DFT results

Mo (Im-3m, no. 229), substitutional Sc on the Mo site at the 1/2⟨111⟩ edge dislocation, b = 1/2⟨111⟩, line direction ⟨112⟩, slip plane (110), defect spacing of 7.7 Å along the line
functional: GGA-PBEsol
shortest bond length of Sc at the dislocation core: 2.77 Å
Löwdin atomic charge of Sc at the dislocation core: 0.25 e
distance of the lowest-energy site from the dislocation core centre: 1.7 Å
excess Voronoi volume of its most stable site in the clean dislocation core: 15.5 %